DFT results

gallium mononitride (GaN), nearest-neighbor Li_{Ga}–S_{N} pair, charge +1, spin 1, about Cs symmetry, nucleus: Li with 3 N at 1.88 to 2.13 Å, 1 S at 2.29 Å and 1 Ga at 2.69 Å, part of the defect, 2.12 Å from the atom with the most spin; PBEsol on HSE06 geometries (remark: rough, as it's sensitive to the k-mesh); ⁷Li isotropic hyperfine coupling constant: 1.54 MHz; dipolar HFCC A_dip of ⁷Li (A∥ = A_iso + 2A_dip): 1.22 MHz